orthorhombic Sr$_4$Zn$_3$Ge (No. 25), V$_\text{Ge}^{×}$ defect, calculated in a cell of 32 atoms | HSE | near-Fermi-level density of states (DOS, window half-width ≈ 0.4 eV) 0.609 states/eV per atom